Calculated properties

Crystal & Symmetry & Functional & Remark & Formation enthalpy [eV/atom] \\
\hline
hexagonal Ir3V & P63/mmc & BLYP & doubtful: it includes the strain energy of another functional's geometry & -0.45 \\
SrCuP & P-6m2 & MS-PBEl & - & -0.79 \\